* ScCo4P2 (No. 136): r²SCAN net magnetic moment μ 0.0 μB per atom
* C14H12CoN8 (No. 2): r²SCAN+rVV10 net magnetic moment μ 0.1 μB per atom